Computed values

| Compound | Space group | System | Theory | Result |
|---|---|---|---|---|
| N6Sr3UZr2 | C2/m | - | r2SCAN meta-GGA | atomic volume 15.1 Å3/atom |
| CaNi14Y3 | R3m | - | r2SCAN meta-GGA | closest Ni–Ni contact distance 2.40 angstrom; shortest Ca–Ni distance 2.81 angstrom; shortest Y–Ni distance 2.83 angstrom |
| IrPt2Te6 | P-31m | 193Ir Mössbauer effect | r2SCAN+rVV10 | δ(Ir) relative to metallic Ir -0.57 mm/s |
| AlCCrFe2 | P4/mmm | - | r2SCAN meta-GGA | σ_abs/V for a small spherical nanoparticle in water at λ = 400–700 nm 15 μm²/μm³; σ_abs/V for a small spherical nanoparticle in water at λ = 700–1350 nm 5.5 μm²/μm³ |